Relaxed structures from a DFT study of the aqueous half-reaction [WOCl2(OH)(H2O)2] + e⁻ ⇌ [WCl2(OH)3(H2O)]⁻

They can include metastable forms and fragments. Learned potentials proposed many of the starting structures.

A dissolved species (2 Cl, 5 H, 4 O and 1 W atoms, charge -1, triplet), relaxed in B3LYP-D4 in a continuum of water:
12
pbc="F F F"
W -0.524 0.034 0.013
Cl -1.711 2.013 0.863
Cl 0.671 -1.948 -0.841
O -2.229 -0.816 -0.374
O 1.478 1.087 0.488
O -0.166 -0.572 1.87
O -0.136 0.979 -1.691
H -2.157 -1.704 -0.762
H 0.367 0.457 -2.336
H 2.038 0.619 1.129
H 0.332 -1.403 1.933
H 2.036 1.253 -0.29

A dissolved species (2 Cl, 3 H, 3 O and 1 W atoms, charge -1, triplet), relaxed in B3LYP-D4 in a continuum of water:
9
pbc="F F F"
W -0.199 0.228 -0.014
Cl -1.816 2.063 -0.127
Cl 1.424 -1.618 0.105
O 1.026 1.355 0.983
O -1.495 -0.867 0.927
O -0.111 0.173 -1.951
H 1.864 0.928 1.23
H -1.181 -1.758 1.16
H 0.488 -0.503 -2.312

A dissolved species (2 Cl, 3 H, 3 O and 1 W atoms, charge -1, triplet), relaxed in B3LYP-D4 in a continuum of water:
9
pbc="F F F"
W -0.061 0.054 -0.06
Cl 1.329 -1.358 1.391
Cl -1.447 1.465 -1.51
O -1.484 -0.022 1.256
O 0.048 -1.294 -1.45
O 1.259 1.473 0.02
H -1.267 -0.526 2.059
H 0.6 -2.064 -1.224
H 1.023 2.272 -0.482

A dissolved species (2 Cl, 5 H, 4 O and 1 W atoms, charge -1, triplet), relaxed in B3LYP-D4 in a continuum of water:
12
pbc="F F F"
W 0 0.37 -0.249
Cl 0 2.337 -1.668
Cl -0.208 -1.182 -2.249
O -1.982 0.205 -0.148
O 1.954 0.023 -0.412
O 0.158 1.536 1.332
O 0.015 -1.344 1.15
H 0.76 -1.96 1.046
H 0.197 1.053 2.174
H -0.79 -1.892 1.148
H 2.394 0.317 -1.224
H -2.499 0.536 -0.899

A dissolved species (2 Cl, 5 H, 4 O and 1 W atoms, charge -1, singlet), relaxed in B3LYP-D4 in a continuum of water:
12
pbc="F F F"
W -0.71 0.17 -0.545
Cl 0.559 2.29 -0.684
Cl -1.063 -2.268 -0.306
O -0.801 0.189 1.659
O -0.004 -0.145 -2.413
O -2.333 0.747 -0.727
O 1.482 -0.554 0.128
H 0.47 0.638 -2.742
H -0.817 -0.654 2.145
H -0.271 0.807 2.188
H 1.491 -1.341 0.698
H 1.998 0.12 0.601

A dissolved species (2 Cl, 3 H, 3 O and 1 W atoms, charge -1, singlet), relaxed in B3LYP-D4 in a continuum of water:
9
pbc="F F F"
W -0.676 -0.06 0.038
Cl -2.171 1.29 -1.355
Cl -0.553 -1.792 -1.674
O 0.418 1.612 0.141
O -1.691 -0.46 1.381
O 1.191 -0.918 0.645
H -0.017 2.368 -0.289
H 1.93 -0.354 0.935
H 1.568 -1.685 0.177

A dissolved species (2 Cl, 3 H, 3 O and 1 W atoms, charge -1, singlet), relaxed in B3LYP-D4 in a continuum of water:
9
pbc="F F F"
W -0.458 0.325 -0.116
Cl 1.04 1.468 -1.69
Cl -1.106 -1.744 1.026
O -1.238 -0.576 -1.733
O -1.491 1.559 0.506
O 1.324 0.209 1.034
H -1.746 -1.367 -1.486
H 1.501 -0.456 1.722
H 2.175 0.582 0.738

A dissolved species (2 Cl, 3 H, 3 O and 1 W atoms, charge -1, singlet), relaxed in B3LYP-D4 in a continuum of water:
9
pbc="F F F"
W -0.54 0.544 -0.197
Cl -1.146 -0.928 -2.036
Cl -2.918 0.98 0.278
O -0.465 -0.005 1.728
O -0.052 2.132 -0.683
O 1.331 -0.488 -0.377
H 1.473 -1.146 -1.081
H 0.381 -0.387 2.013
H 1.936 -0.701 0.355

A dissolved species (2 Cl, 5 H, 4 O and 1 W atoms, charge -1, singlet), relaxed in B3LYP-D4 in a continuum of water:
12
pbc="F F F"
W -0.685 0.199 -0.08
Cl -2.657 -0.697 1.107
Cl -1.566 2.444 -0.61
O 0.131 0.856 1.638
O 1.215 1.082 -0.922
O -0.947 -0.568 -1.641
O 0.231 -1.741 0.628
H 0.83 -2.186 0.007
H 1.041 0.692 1.921
H 1.788 0.478 -1.421
H 1.058 1.846 -1.504
H -0.438 -2.405 0.877

A dissolved species with 12 outer waters (2 Cl, 29 H, 16 O and 1 W atoms, charge -1, triplet), relaxed in B3LYP-D4 in a continuum of water:
48
pbc="F F F"
W 0.091 -0.034 -0.875
Cl -0.46 2.291 -0.268
Cl 0.603 -2.387 -1.49
O -1.711 -0.224 -1.547
O 2.21 0.155 -0.173
O -0.179 -0.573 1.032
O 0.982 0.684 -2.521
H -2.019 -1.111 -1.862
H 1.482 0.043 -3.071
H 2.518 -0.102 0.734
H 0.169 -1.453 1.291
H 2.692 0.958 -0.476
O -3.889 0.435 0.005
H -3.507 0.288 0.904
H -3.109 0.322 -0.589
O 2.365 -1.326 -3.958
H 2.027 -1.943 -3.281
H 3.319 -1.281 -3.793
O -2.578 -0.219 2.335
H -2.341 0.419 3.044
H -1.725 -0.375 1.864
O 2.918 -0.705 2.294
H 2.292 -0.143 2.813
H 3.8 -0.559 2.67
O 0.837 0.864 3.116
H 1.214 1.689 2.73
H 0.413 0.405 2.344
O -1.558 1.555 4.278
H -0.646 1.34 3.961
H -1.602 1.196 5.177
O -5.028 -1.94 -0.708
H -4.67 -1.07 -0.384
H -5.124 -2.484 0.089
O 1.846 3.083 1.771
H 1.219 2.93 1.032
H 2.713 2.849 1.404
O 2.973 2.338 -1.637
H 2.246 1.87 -2.119
H 3.762 2.205 -2.184
O 1.343 -2.935 1.678
H 2.027 -2.272 1.915
H 1.425 -3.041 0.714
O -0.544 2.18 -4.215
H 0.067 2.81 -4.624
H 0.019 1.657 -3.59
O -2.869 -2.604 -2.277
H -3.661 -2.475 -1.698
H -2.357 -3.311 -1.856

A dissolved species with 12 outer waters (2 Cl, 29 H, 16 O and 1 W atoms, charge -1, triplet), relaxed in B3LYP-D4 in a continuum of water:
48
pbc="F F F"
W -0.791 -0.565 0.892
Cl -2.897 0.443 1.611
Cl 1.415 -1.451 0.103
O -1.807 -1.929 -0.035
O 0.285 0.974 2.078
O -0.574 -1.63 2.574
O -0.638 0.81 -0.574
H -1.354 -2.724 -0.402
H 0.106 0.682 -1.184
H 0.688 0.662 2.926
H -0.219 -2.525 2.382
H 0.913 1.615 1.641
O 3.265 4.826 1.91
H 2.779 4.062 1.506
H 4.132 4.829 1.477
O 1.792 2.795 0.837
H 1.004 3.192 0.391
H 2.254 2.272 0.135
O -0.899 -4.343 -1.041
H -0.128 -4.117 -1.609
H -1.68 -4.328 -1.644
O -0.632 3.486 -0.224
H -0.684 3.902 -1.097
H -0.74 2.512 -0.391
O 3 1.139 -0.986
H 2.549 0.306 -0.738
H 2.73 1.302 -1.903
O 1.33 -3.427 -2.428
H 1.424 -2.705 -1.774
H 1.089 -2.981 -3.254
O 0.932 -0.329 4.362
H 0.388 -0.964 3.821
H 1.819 -0.718 4.396
O -3.111 -4.035 -2.703
H -3.405 -3.117 -2.477
H -2.847 -3.994 -3.634
O -2.766 0.935 -2.365
H -2.018 0.895 -1.721
H -2.341 1.036 -3.23
O -0.049 -4.341 1.726
H -0.366 -4.354 0.799
H 0.898 -4.53 1.658
O -3.872 -1.576 -1.72
H -3.2 -1.702 -1.002
H -3.59 -0.721 -2.114
O 1.783 7.073 1.265
H 1.706 7.084 0.3
H 2.327 6.273 1.463
